First-principles data

Q: What does r2SCAN give for La2Ni5B4 (C2/m)?
A: The mean Bader charge on lanthanum atoms is 1.49 e, the mean Bader charge on nickel atoms is -0.20 e and the mean Bader charge on boron atoms is -0.49 e.

Task: estimate the r2SCAN result for SrAu4Al (Cmcm).
Answer: bare plasma frequency ωpl 4.95 eV, root mean square (RMS) electron velocity on the Fermi surface 8.25 ×10⁵ m/s, ρ0λ product 17.3 ×10⁻¹⁶ Ω m², lowest plasma frequency ωp 3.95 eV, largest principal plasma frequency 5.53 eV and ρλ along the most favorable axis 14.1 ×10⁻¹⁶ Ω m²

Q: What does HSE06 give for tetragonal PtPd3Sr2As4 (No. 115)?
A: The computed SOC-corrected band gap is 0.00 eV.

Q: What does r2SCAN+U give for hexagonal V3Na5F12 (No. 189)?
A: The net spin moment is 0.4 μ_B/atom.

Q: What does r2SCAN+rVV10 give for triclinic C20H40CuN6O8 (No. 2)?
A: The me* (DOS) is 7.0 mₑ, the effective DOS Nc (T = 300 K) is 4.6e+20 cm⁻³, the splitting between the lowest CB and the next like-spin CB is 0.76 eV, the exchange splitting between the conduction band minima of the two spin channels is 0.80 eV, the hole mass is 12 mₑ and the hole density-of-states effective mass is 5.3 mₑ.

Task: estimate the r2SCAN+U result for orthorhombic BiCu2O6P (No. 62).
Answer: 3p-projected electron count per P site in the occupied bands 1.1, centre of gravity of the occupied P 3p states with respect to the top of the valence band -5.52 eV, 2p-projected electron count per O site in the occupied bands 5.1 and centre of gravity of the occupied O 2p states with respect to the top of the valence band -3.18 eV

Q: What does r2SCAN+U give for triclinic MnP3O9 (No. 2)?
A: The P–O nearest-neighbor distance is 1.46 Å and the Mn–O nearest-neighbor distance is 1.89 Å.

Q: What does r2SCAN give for LiAg (I41/amd)?
A: The ρλ product along the least favorable axis is 11.2 ×10⁻¹⁶ Ω m².

Q: What does r2SCAN give for trigonal Sn2NbZr3C2 (No. 156)?
A: The Vzz at the Nb nucleus is 0.38 ×10²¹ V/m², the Nb-site field-gradient asymmetry parameter is 0.00, the absolute value of the nuclear quadrupole coupling constant of niobium is 2.92 MHz and the highest nuclear quadrupole resonance frequency of niobium is 0.486 MHz.

Q: What does r2SCAN give for monoclinic CuRhCa2 (No. 11)?
A: The elastic stiffness constant C11 is 75.1 GPa, the elastic stiffness constant C12 is 39.2 GPa, the elastic stiffness constant C13 is 28.2 GPa, the elastic stiffness constant C22 is 78.6 GPa, the elastic stiffness constant C23 is 31.3 GPa and the elastic stiffness constant C33 is 72.5 GPa.

Q: What does r2SCAN give for orthorhombic Au2PdBa8N (No. 65)?
A: The 2p-projected electron count per N site in the occupied bands is 4.8 and the barycentre of the filled part of the N 2p band referenced to the Fermi energy is -1.96 eV.

Task: estimate the r2SCAN result for monoclinic Sn3AuSr2 (No. 8).
Answer: CIE 1976 lightness 79, CIELAB a* -2, colour coordinate b* -2 and C* (CIELAB color) 3